Computed values

PET-OMAD-S (machine-learned potential) predicts that Sn4Hg2S3Te3 (Pm) (at 3 GPa) has a volume of 26.9 Å³/atom.